Crystal, Case, Theory, Remark, Result
atomic N on the mono-Br Si(100) 2×1 dimer surface, 0.85/nm² coverage, RPBE-D3//r2SCAN+rVV10, "not checked against measurements; distant slab atoms move, so it may depend on the cell's size; a bond of the surface opens", "energy of adsorption, negative when adsorption is favorable -4.51 eV; adsorption energy referenced to half a gas-phase N2 molecule 0.55 eV"
the reaction CH3CH(CH3)NCH* → CH3C(CH3)NCH* + H* on Al-terminated NiAl(100), -, rev-vdW-DF2, not checked against measurements, reaction energy with each species adsorbed separately 0.52 eV
m-zirconium dioxide, "Co-on-Zr substitution, charge 0, spin 5/2, about C1 symmetry, nucleus: O with 1 Co at 1.84 Å and 2 Zr at 2.11 to 2.18 Å, 1.84 Å from the atom with the most spin", r2SCAN on HSE06 geometries, -, eQV_zz/h at the ¹⁷O nucleus -1.38 MHz; spin density integrated over the atom's Voronoi cell 0.362 electrons
indium phosphide, "interstitial Zr diffusion, path: the lowest for long-range travel, charge +4", HSE06 hybrid DFT, the same calculation in r2SCAN missed its lab check, "lowest principal value of the elastic dipole difference, saddle point minus orientation-averaged ground state (positive = expansive) -4.5 eV; second-largest eigenvalue of the migration dipole tensor P_sad − ⟨Pgs⟩, ground state averaged over its orientations, positive sign for dilation 3.6 eV; largest eigenvalue of ΔPij = Pij(saddle) − ⟨Pij(ground state)⟩ averaged over orientations (positive for lattice expansion) 3.6 eV"
first transition state in the aqueous cleavage of the Ge-O bond of Ge(OH)3-OH by H2O2 (keeping its O-O bond), "3 further explicit waters, etchant at 1 mol/L, associative path; at this point: Ge-O forms and H transfer", B3LYP-D4/C-PCM, -, interatomic distance r(Ge-O) for the bond to the departing group 1.823 Å; magnitude of the imaginary frequency ν‡ 440 1/cm; d(Ge–O) of the forming bond 2.069 Å; entering group–reaction centre–leaving group angle 82 deg
"SiHCl3* → SiHCl2* + Cl* on Br-precovered, Si-terminated Mo3Si(110) (7.4 Br/nm²)", surface cell area 1.35 nm², optB88-vdW//rev-vdW-DF2, "the same calculation in rev-vdW-DF2 missed its lab check on clean surfaces' barriers; an adsorbed state may be short-lived; the barrier may be too high, as the path starts above the reactants' lowest state; the layer rearranges into a higher form than its reference, and a lower one may exist; a lower path may have been missed", activation energy of the reverse reaction from the separately adsorbed products 0.44 eV
bare amorphous InGaZnO4, "band of the rock of CH3 bonded to Ga (mixed with the rock of CH3 bonded to Al; 2 modes per cell) at the reacting site before the step AlMe2* → AlMe* + Me* (earlier: AlMe3 monomer dissociates at its bond to Me), 1.2 nm² cell", rev-vdW-DF2, "not checked against measurements; one small patch, and a learned potential made the glass", IR band intensity per simulation cell (electric field along the surface normal) 1.5 km/mol
a 4-atom Sb cluster on α-cristobalite SiO2(101) with 2.4 OSiMe3 and 2.4 OH per nm², "lowest form found, unreacted with the surface", r2SCAN+rVV10, this method missed its lab check; may include a change of the surface itself; includes a change of depth between the clusters, ΔE of fission into supported clusters of size 2 and 2 3.17 eV